Computed values

Task: estimate the DFT-PBE result for the PdNiSi2 (001) surface (space group P21/m) (film thickness 17.5 Å) (remark: doubtful: it includes the strain energy of another functional's geometry).
Answer: surface energy σ 1.7 J/m^2

Q: What does optB86b-vdW give for the (100) surface of WMoGe2Si2 (space group C2/m) (4.0 Å film) (remark: doubtful: it includes the strain energy of another functional's geometry)?
A: The surface energy σ is 2.0 J/m^2.

Task: estimate the MEAM (force field) result for the NiAl2 (11-20) surface (space group P-3m1) (film thickness 5.6 Å).
Answer: surface energy σ 1.2 J/m^2

Task: estimate the DFT (LDA) result for the Hg4ZnSeTe4 (11-20) surface (space group R3m) (film thickness 4.5 Å) (remark: doubtful: it includes the strain energy of another functional's geometry).
Answer: surface energy σ 0.2 J/m^2

Task: estimate the DFT-PBE result for the (11-20) surface of MgCdTe2 (space group R3m) (9.3 Å film).
Answer: surface energy σ 0.3 J/m^2

Task: estimate the DFT-PBEsol result for the Ga2AlP2As (11-20) surface (space group P3m1) (film thickness 7.8 Å).
Answer: surface energy σ 0.8 J/m^2

Task: estimate the DFT-PBEsol result for the B2NP (11-20) surface (space group R3m) (film thickness 7.2 Å).
Answer: surface energy σ 0.7 J/m^2

Task: estimate the DFT-PBEsol result for the ordered NbW0.5Mo0.5 (010) surface (space group Cmmm) (film thickness 9.1 Å).
Answer: surface energy σ 2.8 J/m^2

Q: What does DFT-PBE give for the rubidium aluminate (100) surface (space group Pna21) (film thickness 8.5 Å)?
A: The surface energy σ is 0.6 J/m^2.

Task: estimate the DFT-PBE result for the face-centered cubic ruthenium metal (001) surface (film thickness 20.7 Å) (remark: doubtful: it includes the strain energy of another functional's geometry).
Answer: surface energy σ 3.0 J/m^2

Q: What does DFT-PBEsol give for the manganese monoarsenide (001) surface (space group Pnma) (film thickness 8.9 Å)?
A: The surface energy σ is 1.6 J/m^2.

Q: What does DFT-PBE give for the W2MoSi6 (100) surface (space group C2/m) (film thickness 3.9 Å)?
A: The surface energy σ is 2.3 J/m^2.